According to HSE06, interstitial Si in β-Si3N4 (space group #176) (charge +3, spin 1/2, about Cs symmetry, nucleus: N with 4 Si at 1.77 to 1.93 Å, 1.93 Å from the atom with the most spin, mean of 2 alike) has a principal component of A(¹⁴N) with the smallest absolute value of 1.92 MHz, a principal component of A(¹⁴N) with the second-largest magnitude of 2.02 MHz, a ¹⁴N hyperfine A-tensor eigenvalue with the largest absolute value of 6.01 MHz and a core contribution to A_iso(¹⁴N) of -1.09 MHz.